| Compound | Space group | Case | Method | Remark | Result |
|---|---|---|---|---|---|
| Ge3Si | P63mc | (10-10) surface, 13.9 Å film, hydrogen-capped | PBE | - | film thickness t between the outermost non-hydrogen atom centers 12.72 Å; closest contact distance among atoms other than hydrogen 2.422 Å |
| IrSbTe | Pca21 | (100) facet, film thickness 12.8 Å | PBE | - | electron affinity χ 4.57 eV |
| TaCuS2 | P63mc | substitutional vanadium on the Ta site, 1 out of 8 | revPBE | - | density of states within about 0.4 eV of the Fermi energy 0.064 states/eV per atom |
| copper antimony disulfide | Pmn21 | (100) facet, film thickness 5.8 Å | PBE | doubtful | density of states within about 0.2 eV of the Fermi energy 0.242 states/eV per atom |
| In3Ga3Sb2As4 | Cm | (010) facet, film thickness 19.2 Å | PBE | - | ionization energy 4.51 eV |
| InGa2PAs2 | P3m1 | (11-20) facet, film thickness 8.2 Å | PBE0 | - | calculated direct band gap 2.489 eV |
| CdAgPO4 | Cmcm | - | PBEsol | - | volume 12.4 Å3/atom |
| NiCu2 | Immm | (010) facet, film thickness 14.1 Å | r²SCAN | - | nearest-neighbor distance averaged over all atoms 2.468 Å; distance between the top and bottom atomic planes of the slab 12.31 Å; shortest interatomic distance 2.452 Å |